Computed values

Crystal  Space group  Theory  Spin splitting of the valence band [meV]  Valence-band spin-splitting coefficient α [eV Å]  Conduction-band spin splitting [meV]  Spin-splitting coefficient α_CB [eV Å]
CaAtF  P4/nmm  r²SCAN with spin–orbit coupling  0.00  0.00  0.00  0.00